Calculated properties

We ran ωB97X-D3(BJ) on gaseous Ta(iPr)Cl4⁻ (doublet, anion of: tetrachloro(isopropyl)tantalum) and found that its ∠(Cl–Ta–Cl)_max is 178 deg. We ran ωB97X-D3(BJ) on gaseous Ta(tBu)Cl4 (name: (tert-butyl)tetrachlorotantalum) and found that its ∠(Cl–Ta–Cl)_max is 166 deg. When gaseous TaCl5(CO) (name: carbonylpentachlorotantalum) is calculated with ωB97X-D3(BJ), the ∠(Cl–Ta–Cl)_max is 160 deg. We ran ωB97X-D3(BJ) on gaseous TaMeCl4⁻ (doublet, anion of: tetrachloro(methyl)tantalum) and found that its ∠(Cl–Ta–Cl)_max is 179 deg.